r2SCAN run on HfNiAuSi2 in I-4m2, No. 119 finished: volume = 15.1 Å³ per atom